{"formula": "gas-phase dissociative electron attachment e⁻ + GeCl2(NEtMe) → GeCl2 + NEtMe⁻", "xc": "r²SCAN-D4//ωB97X-D3(BJ)", "remark": "not checked against measurements", "thermochemical onset at 0 K [eV]": 0.73}